Calculated properties

Q: What does r2SCAN give for the Dy 3d core level of Dy3Ga2 (space group I4/mcm) (reference: dysprosium, in space group 194)?
A: The shift in binding energy is 0.19 eV, the initial-state contribution to the core-level shift is 0.01 eV and the final-state part of the XPS binding energy shift is 0.18 eV.

Q: What does HSE06 give for CaLu2O4 (space group Cmcm)?
A: The ion-clamped dielectric constant is 3.71, the n is 1.93, the optical birefringence is 0.082, the below-gap reflectance is 0.100 and the electronic part of the polarisability (αel) is 10.6 Å³ per formula unit.

Task: estimate the r²SCAN with spin–orbit coupling result for electrons in Cs2LiScI6 (space group P-3m1).
Answer: Seebeck coefficient S at T = 900 K and doping concentration 1e+18 cm⁻³ -776 uV/K, Seebeck coefficient S at T = 900 K and doping concentration 1e+19 cm⁻³ -577 uV/K, Seebeck coefficient S at T = 900 K and doping concentration 1e+20 cm⁻³ -379 uV/K and Seebeck coefficient S at T = 900 K and doping concentration 1e+21 cm⁻³ -185 uV/K

Q: What does r2SCAN give for rhombohedral NbLiF₆ (space group R3̄)?
A: The isochoric specific heat capacity (298 K) is 0.758 J/g·K.